| compound | system | theory | smallest distance between an oxygen atom and any ruthenium atom [Å] | oxygen solute charge by Bader partitioning [e] | increase in normal expansion over the pure, solute-free grain boundary [Å] |
|---|---|---|---|---|---|
| O at the symmetric (10-13)[1-210] tilt GB in Ru (hcp) | interstitial, 2.25 solute atoms/nm² | r2SCAN | 1.96 | -1.02 | 0.11 |